DFT results

| formula | symmetry | system | theory | mixing enthalpy [meV atom⁻¹] | regular solution parameter Ω [eV per shared site] | net spin moment ms [Bohr magnetons per atom] | density [g/cm³] | (V − V_Vegard)/V_Vegard [%] |
|---|---|---|---|---|---|---|---|---|
| GdV0.25Fe0.75O3 | Pnma | random-alloy phase | r²SCAN+U | 2.4 | 0.063 | 0.00 | 7.48 | 0.0 |